crystal & space group & case & method & result & observed \\
\hline
Li2Ca4ZnCd & R-3m & - & GGA-PBE & lowest optical phonon at the zone centre (negative if imaginary) 62.89 cm⁻¹ & - \\
zinc-blende indium monophosphide & F-43m & under biaxial strain of -3% in the (001) plane & GGA-PBE & lowest optical phonon at the zone centre (negative if imaginary) 291.5 cm⁻¹ & - \\
WSeTe & - & 2D sheet, uniaxial strain ε_xx = +1.5%, x ∥ shortest lattice vector & CHGNet 0.3.0 (machine-learned potential) & lowest optical phonon at the zone centre (negative if imaginary) 95.18 cm⁻¹ & - \\
TiSnO4 & Cmmm & - & GGA-PBEsol & lowest optical phonon at the zone centre (negative if imaginary) -95.63 cm⁻¹ & - \\
TiCo2Al2 & I4/mmm & - & GGA-PBE & lowest optical phonon at the zone centre (negative if imaginary) 157.6 cm⁻¹ & - \\
VIr3 & Pm-3m & - & MACE-MPA-0 (machine-learned potential) & lowest optical phonon at the zone centre (negative if imaginary) 112.1 cm⁻¹ & - \\
CuNiRh2F12 & P-1 & - & PET-OMat-S (machine-learned potential) & lowest optical phonon at the zone centre (negative if imaginary) 90.80 cm⁻¹ & - \\
YInB2N4 & R3m & - & PET-OMAD-S+D3(BJ) (machine-learned potential) & lowest optical phonon at the zone centre (negative if imaginary) 69.49 cm⁻¹ & - \\
Ge3Si5 & P3m1 & -0.5% biaxial strain in the (0001) plane & GFN1-xTB (tight binding) & lowest optical phonon at the zone centre (negative if imaginary) 53.60 cm⁻¹ & - \\
AlB2-type niobium diboride & P6/mmm & - & LDA & lowest optical phonon at the zone centre (negative if imaginary) 440.8 cm⁻¹ & - \\
CrMoN2 & P-3m1 & - & MACE-MPA-0 (machine-learned potential) & lowest optical phonon at the zone centre (negative if imaginary) 62.30 cm⁻¹ & - \\
Sb4OSe4Te & Cm & - & SevenNet-0+D3(BJ) (machine-learned potential) & lowest optical phonon at the zone centre (negative if imaginary) -38.76 cm⁻¹ & - \\
CaF2-type cobalt disilicide & - & at 12 GPa & PET-OMat-S (machine-learned potential) & lowest optical phonon at the zone centre (negative if imaginary) 347.0 cm⁻¹ & - \\
AgIn & P-6m2 & +1.5% uniaxial strain along [11-20] & PET-MAD-S 1.6 (machine-learned potential) & lowest optical phonon at the zone centre (negative if imaginary) 70.03 cm⁻¹ & - \\
Ta2MoLi & Fm-3m & on the lattice of Ta2MoZn & r²SCAN & lowest optical phonon at the zone centre (negative if imaginary) 104.8 cm⁻¹ & - \\
GaNbO4 (gallium orthoniobate) & Cmmm & under biaxial strain of +1.5% in the (001) plane & GGA-PBE & lowest optical phonon at the zone centre (negative if imaginary) -50.35 cm⁻¹; mean electronic relative permittivity 5.670 & - \\
hexagonal boron nitride & - & under uniaxial strain of -0.8% in the [1-100] direction & rev-vdW-DF2 & lowest optical phonon at the zone centre (negative if imaginary) 36.27 cm⁻¹ & - \\
hexagonal gallium monotelluride & P6_3/mmc & - & LDA & lowest optical phonon at the zone centre (negative if imaginary) 18.00 cm⁻¹ & - \\
Li2YBiS4 & C2/m & - & GGA-PBEsol & lowest optical phonon at the zone centre (negative if imaginary) 69.51 cm⁻¹ & - \\
2H-copper indium oxide & - & under biaxial strain of -2.4% in the (0001) plane & r²SCAN+rVV10 & lowest optical phonon at the zone centre (negative if imaginary) 37.01 cm⁻¹ & - \\
Li2PtF6 (lithium hexafluoroplatinate(IV)) & P4_2/mnm & +3% equibiaxial strain in (001), other strain components zero & GGA-PBEsol & lowest optical phonon at the zone centre (negative if imaginary) 60.33 cm⁻¹; mean electronic relative permittivity 2.612; long-wavelength refractive index (mean over directions) 1.616; birefringence (extraordinary less ordinary index) 0.058 & unstrained Li2PtF6 (P42/mnm): refractive index 1.566 (single crystal, least principal value) \\
Ca2CdCuS4 & P4/mmm & - & PET-OMAD-S (machine-learned potential) & lowest optical phonon at the zone centre (negative if imaginary) -108.3 cm⁻¹ & - \\
1T-niobium(IV) telluride & P-3m1 & - & LDA & lowest optical phonon at the zone centre (negative if imaginary) 114.4 cm⁻¹ & - \\
NiGeS2 & P-3m1 & - & MACE-MPA-0 (machine-learned potential) & lowest optical phonon at the zone centre (negative if imaginary) 51.24 cm⁻¹ & - \\